DFT results

[MS2] Mn1 O3 Zr1 (R3c, #161) (remark: not the ground state): net magnetic moment = 1.00 μB/atom
[r²SCAN] FeCoB (Fmmm): net magnetic moment = 1.19 μB/atom
[PBEsol] Mn3 Sn1(0001) slab (P6_3/mmc, #194), d_slab = 8.6 Å: net magnetic moment = 1.75 μB/atom
[PBEsol] Ra, (110) film, about 11 Å thick, with Mo for the outermost Ra: net magnetic moment = 3.34 μB/atom
[rev-vdW-DF2] Cl2 Cr1 O2 V1 (Pmm2, #25): net magnetic moment = 0.83 μB/atom
[PBE] Ni1 Pt1(11-20) slab (P-6m2, #187), d_slab = 9.5 Å: net magnetic moment = 0.56 μB/atom
[PBEsol] L12 AlFe3(111) slab (Pm-3m, #221), d_slab = 4.2 Å: net magnetic moment = 1.78 μB/atom
[LDA] Fe2 Ni1 (Cmme, #67): net magnetic moment = 1.61 μB/atom
[RPBE] Co1 Fe1(010) slab (Cmmm, #65), d_slab = 12.0 Å: net magnetic moment = 2.22 μB/atom
[HSE06] Sr2HfRuO6 (I4/m): net magnetic moment = 0.20 μB/atom
[PBE+D3(BJ)] S4 Sn1 V1 (P2/m, #10), ultrathin sheet, 3 layers thick: net magnetic moment = 0.12 μB/atom
[PBEsol] fcc cobalt metal: net magnetic moment = 1.67 μB/atom; vs observed: saturation moment per atom = 1.7 μB (fcc, approximate value)
[PBE] Ir1 Ni3(11-20) slab (R-3m, #166), d_slab = 5.2 Å: net magnetic moment = 0.55 μB/atom
[LDA] AgP2VSe6 (C2), sheet, 2 layers: net magnetic moment = 0.20 μB/atom
[PBEsol] iron monoboride(001) slab (Pnma, #62), d_slab = 4.0 Å: net magnetic moment = 0.98 μB/atom
[r2SCAN+D3(BJ)] stranskiite (CuZn2As2O8): net magnetic moment = 0.08 μB/atom